{"compound": "monoclinic HfO₂(010) sandwiched between TiN(001) electrodes", "system": "interstitial O (2.1 Å into the monoclinic HfO2(010) from the electrode's outer plane; nearest its centre are O at 0.0 Å, Hf at 2.1 Å and Hf at 2.2 Å) in a stack", "method": "PBEsol on r2SCAN geometries", "remark": "atoms' shifts narrowly missed their lab check; one small model of the interface; the stack has a lower, rebuilt form; includes a wider rearrangement of the stack; atoms move off their sites", "defect-induced initial-state Hf 4f CLS of a single atom at 2.1 Å from the centre of the defect [eV]": -0.83, "initial-state ΔBE(Hf 4f) due to the defect (single atom, lower ΔBE of 2 site types 2.2 Å from defect center) [eV]": 0.23, "defect-induced initial-state Hf 4f binding-energy shift for one atom 2.2 Å from the defect center (higher-valued of 2 site types at that distance) [eV]": 0.36, "defect-induced initial-state Ti 2p CLS of a single atom at 2.2 Å from the centre of the defect [eV]": -0.03, "defect-induced initial-state O 1s CLS of a single atom at 2.5 Å from the centre of the defect [eV]": -1.12, "initial-state ΔBE(O 1s) due to the defect (single atom, lower ΔBE of 2 site types 2.8 Å from defect center) [eV]": -0.35}